Calculated properties

| Crystal | Symmetry | Theory | Theoretical band gap [eV] | lab value |
|---|---|---|---|---|
| RbBS2 | R-3c | HSE06 | 3.9 | - |
| skutterudite cobalt triarsenide | - | DD-r2SCANH with spin-orbit coupling | 0.4 | band gap = 0.18 eV (skutterudite, polycrystal, hot-pressed, resistivity) |